r²SCAN predicts that Mg2Zn3O5 (Imm2) has a longest distance from Mg to its first shell of neighbours of 1.970 Å.

GGA-PBEsol gives orthorhombic lithium magnesium nitride (biaxially strained by -3% in the (100) plane) a longest distance from Mg to its first shell of neighbours of 2.161 Å and a strain normal to the (100) plane of 1.663 %.